First-principles data

* ordered HfSSe0.5Te0.5 (P21/m), lattice parameters set to Pt2S2SeTe values: AM05 D(E) averaged from about 0.4 eV below to about 0.4 eV above EF 0.387 states/eV per atom
* D022 Pd3V (I4/mmm): AM05 net magnetic moment μ 0.04 μB/atom
* TiZr3S (Pm-3m): SCAN computed band-gap energy 0.00 eV
* NaGe6 (Cmcm): PET-OMat-S (machine-learned potential) formation energy -0.01 eV/atom
* BaPb2Te3 (P-3m1): SCAN+rVV10 formation energy -0.89 eV/atom
* BaTeBr6 (C2/m): GGA-PBEsol ρ 4.343 g cm⁻³, mean nearest-neighbor separation 2.785 Å, lattice parameter a 8.631 Å, b lattice parameter 9.409 Å, c-axis length 7.957 Å, conventional unit-cell parameter β 118.3 degrees
* ordered Mg3Ga0.5Al0.5 (P4/mmm): LDA (remark: doubtful: the k-mesh, or the interpolation on it, may be too coarse) single-crystal elastic constant C44 34.18 GPa
* ordered Si0.4Ge0.6 (R3m), at 4.5 GPa: GFN1-xTB (tight binding) average volume per atom 22.2 Å3/atom
* Sr2TiNbO6 (C2/m): BLYP D(E) averaged from about 0.2 eV below to about 0.2 eV above EF 0.234 states/eV per atom
* Sc2Rh4CdAl (P4/mmm): rSCAN (remark: doubtful: it includes the strain energy of another functional's geometry) formation energy -0.92 eV/atom
* Zn4Fe3Ru (P4/mmm): LDA (remark: doubtful: it includes the strain energy of another functional's geometry) formation energy 0.11 eV/atom
* MgV2O5 (Cmcm): PBEsol+U maximum local spin moment 1.032 Bohr magnetons
* FeTl2FCl3 (Immm): HSE (remark: not the ground state) formation energy -1.46 eV/atom
* Ga4N2PAs (P3m1), P3m1 order with 20% unlike pairs: PET-OMat-S (machine-learned potential) formation energy -0.16 eV/atom
* ordered Ni3Si0.5Ge0.5 (R-3m), uniaxially strained by +0.5% along [0001]: MACE-MPA-0 (machine-learned potential) average volume per atom 11.1 Å3/atom
* NiCd2O3 (P-3m1): SevenNet-l3i5 (machine-learned potential) lowest q = 0 optical phonon frequency ν_opt (minus sign if imaginary) 84.47 1/cm
* GaSc3Se3S3 (R3), lattice parameters set to Sc3InSe3S3 values: LDA computed band-gap energy 0.74 eV
* CaTeSe2 (P4mm), lattice parameters set to BaTeSe2 values: r²SCAN (remark: doubtful: the k-mesh, or the interpolation on it, may be too coarse) D(E) averaged from about 0.2 eV below to about 0.2 eV above EF 0.007 states/eV per atom
* Cd6SSe2Te3 (Pmm2): N12 electron effective mass 0.06 m_e
* W3Ta (Immm): PET-OMAD-S (machine-learned potential) formation energy -0.07 eV/atom
* Mo4V3 (I4/mmm), +1.5% (110) biaxial strain: r²SCAN strain perpendicular to the (110) plane -1.598 %
* Ni4Nb3 (I4/mmm): r²SCAN average volume per atom 13.8 Å3/atom
* Al2PtPdSc4 (Pmm2), lattice parameters set to Y4PdPtAl2 values: r²SCAN D(E) averaged from about 0.2 eV below to about 0.2 eV above EF 0.982 states/eV per atom
* VOF (P41212): r2SCAN+rVV10 net magnetic moment μ 0.67 μB/atom
* CoHf6Te2 (P-62m), lattice parameters set to Hf6CoSe2 values: GGA-PBEsol D(E) averaged from about 0.2 eV below to about 0.2 eV above EF 0.509 states/eV per atom
* ordered Hg0.4Zn0.6Te (I-4m2), -3% (001) biaxial strain: SevenNet-l3i5 (machine-learned potential) average volume per atom 31.6 Å3/atom
* ordered GeZnSe0.5Te1.5 (P3m1): r2SCAN-L (remark: doubtful: it includes the strain energy of another functional's geometry) formation energy -0.18 eV/atom
* Ir2MoCr (P2/m): optB88-vdW computed band-gap energy 0.00 eV
* Sn4Ag3MgBa2 (P-4m2): PET-OMat-S (machine-learned potential) formation energy -0.44 eV/atom
* Ga5CuRu4 (P4/mmm): SG4 computed band-gap energy 0.00 eV
* InZnRbCl6 (P312): SevenNet-0 (machine-learned potential) single-crystal elastic constant C44 5.04 GPa, ν_VRH 0.331, vL (polycrystal) 2.806 km s⁻¹, transverse sound velocity vt of the polycrystalline aggregate 1.409 km s⁻¹, ΘD (elastic) 150.2 K
* Cr2Nb2TaN5 (Imm2), at 5 GPa: GGA-PBEsol average volume per atom 9.6 Å3/atom